Q: What does r2SCAN give for PdCoGe2 (Pmc2_1) (1/1 superlattice)?
A: The density is 8.935 g/cm³, the mean distance to the nearest neighbour is 2.374 Å, the lattice constant a is 3.454 Å, the lattice constant b is 6.168 Å, the lattice constant c is 5.420 Å and the mean distance from Pd to its 10 nearest neighbours is 2.703 Å.

Q: What does r2SCAN give for Sn2FeTaLa (Cmme) (1/1 superlattice)?
A: The density is 8.737 g/cm³, the mean distance to the nearest neighbour is 2.841 Å, the lattice constant a is 6.038 Å, the lattice constant b is 12.62 Å, the lattice constant c is 6.119 Å and the mean distance from Ta to its 8 nearest neighbours is 2.915 Å.